First-principles data

| Crystal | Symmetry | Theory | Result |
|---|---|---|---|
| MnAlSi | P4/mmm | r2SCAN+rVV10 | average volume per atom 12 Å³ per atom |
| PtCu7 | Fm-3m | r²SCAN | bulk modulus B0 178 GPa |